Simulation summary

the (10-10) hexagonal Lu6WBi2 surface (P-62m, #189) was studied in r2SCAN, where its WF equals 3.1 eV. The (101) surface of Cr2B (I4/mcm) (no spin) was studied in r2SCAN, where its WF equals 4.2 eV. Measurements on Cr2B (phase not stated) find a work function of 2.58 eV (298 K). Within r2SCAN, the (1 0 1) tetragonal Pr2NiGa12 surface (P4/nbm, #125) (non-spin-polarized) is found to have a WF of 4.2 eV. Within r2SCAN, the (211) surface of Th3Ge2 (P4/mbm) is found to have a WF of 3.2 eV.